Formula	Space group	System	measured	Functional	Remark	Result
Ge1 O8 Si2 Sn1	#143	-	-	rigid-ion Morse (force field)	-	highest zone-center phonon frequency of the computed cell 1070 cm-1
3R-MoS2	-	ultrathin sheet, 3L	MoS2 (P63/mmc): electron affinity = 4 eV	LDA	doubtful	electron affinity 4.3 eV
Al4 Mo1 Ti1	#38	neutral titanium vacancy, biaxially strained by -1% in the (010) plane (ordered-cell indices), supercell of 36 atoms, chemical potentials of the pure elements	-	GGA-PBEsol	-	formation energy 1.8 eV
In1 Li1 O1	#123	nitrogen substituting for oxygen, 1-in-8 replacement	-	GGA-PBE	-	substitution energy 4.3 eV
In2GaAs3	P3m1	-	-	MACE-MPA-0 (machine-learned potential)	-	formation energy -0.3 eV per atom
Bi1 Sb1 Se1 Te2	#160	ultrathin sheet, 3L	-	revPBE+D3(BJ)	doubtful	electron affinity 4.6 eV
Mg1 O2 Zn1	#156	copper substituting for zinc (site 1 of 2), 1-in-8 replacement	-	RPBE	doubtful: it includes the strain energy of another functional's geometry	substitution energy 2.7 eV
hcp Zn(10-11) surface	-	film thickness 8.3 Å	Zn (P63/mmc): mean surface energy = 0.83 J/m² (at melting point)	GGA-PBE	-	surface energy γ 0.7 J m-2